| crystal | space group | system | method | remark | ΔE relative to the P3m1 ordered structure (20% unlike pairs) [meV atom⁻¹] |
|---|---|---|---|---|---|
| trigonal HfWSi<sub>2</sub>C<sub>4</sub> | P3m1 | ordering with P3m1 symmetry, 40% of pairs unlike | LAK | doubtful: it includes the strain energy of another functional's geometry | 76.39 |
| trigonal ordered Mg<sub>0.25</sub>Cd<sub>0.25</sub>Hg<sub>0.5</sub>Se | P3m1 | ordering with P3m1 symmetry, 40% of pairs unlike | PET-OMat-S (machine-learned potential) | - | 3.112 |
| hexagonal ordered Mg<sub>0.2</sub>Hg<sub>0.8</sub>S | P6<sub>3</sub>mc | - | r2SCAN-L | doubtful: it includes the strain energy of another functional's geometry | 0.542 |
| Hf2TiSiC4 | P3m1 | P3m1 order with 30% unlike pairs | LDA | doubtful: it includes the strain energy of another functional's geometry | -18.52 |
| CdMg2ZnS4 | P3m1 | P3m1 order with 40% unlike pairs | revTPSS | doubtful: it includes the strain energy of another functional's geometry | -0.485 |